CuAu-I ordered In0.5Ga0.5As, at 1.5 GPa; DFT (LDA); softest optical mode frequency at q = 0 (negative if unstable) 52.24 1/cm